Simulation summary

compound  symmetry  case  method  remark  result
ZnInGaO$_{4}$  R3m, no. 160  gadolinium-for-indium substitution (Gd$_{\mathrm{In}}$)  HSE  this charge state isn't settled  distance from the Gd atom to its nearest neighbour, O (charge 0) 2.28 Å; displacement of the Gd atom from the lattice site (charge 0) 0.17 Å
CH$_{3}$C(CH$_{2}$)OH* → CH$_{3}$C(CH)OH* + H* on Rh(211)  -  -  RPBE//rev-vdW-DF2  not checked against measurements  reaction energy (each species adsorbed separately) -0.15 eV